First-principles data

antiperovskite Ti3InN, +2% biaxial strain in the (001) plane by vdW-DF3-opt1 (remark: without LO-TO splitting) -> highest-frequency Γ mode without LO–TO splitting 644 cm-1
HfSH2 (R3m) by DFT (PBEsol) (remark: without LO-TO splitting) -> highest-frequency Γ mode without LO–TO splitting 1462 cm-1